First-principles data

HfO2 (Pca21), C on O's site next to Si on Hf's site, charge -1, spin 1/2, on the O site with 4 Hf at a mean 2.18 Å, about C1 symmetry, nucleus: Hf with 6 O at 2.05 to 2.29 Å and 1 C at 2.42 Å, 2.42 Å from the atom with the most spin / r²SCAN on HSE06 geometries (remark: this charge is never the stable one; the electron may be partly the host's own; the isotropic part lacks core polarization) / ¹⁷⁷Hf Fermi contact hyperfine interaction: -17.3 MHz / ¹⁷⁷Hf dipolar HFC A_dip (A∥ = A_iso + 2A_dip): 0.83 MHz